First-principles data

## InGaZnO4 (space group P2/m), Tc on Ga's site, Ga and Zn ordered in rows, charge 0, spin 2, about Cs symmetry, nucleus: Zn with 4 O at 1.97 to 2.03 Å, 3.14 Å from the atom with the most spin, mean of 2 alike
DD-PBE0 on HSE06 geometries results
remark: the isotropic part lacks core polarization
a_iso(⁶⁷Zn): 2.54 MHz
⁶⁷Zn dipolar hyperfine coupling T (A∥ = a_iso + 2T): 0.16 MHz

## ZnO, Ga_{Zn}–Ag_{Zn} pair, charge +1, spin 1/2, about C1 symmetry, nucleus: Zn with 4 O at 1.96 to 1.99 Å, 3.08 Å from the atom with the most spin
DFT-HSE06 results
remark: the isotropic part lacks core polarization
a_iso(⁶⁷Zn): -5.78 MHz
⁶⁷Zn dipolar hyperfine coupling T (A∥ = a_iso + 2T): 0.75 MHz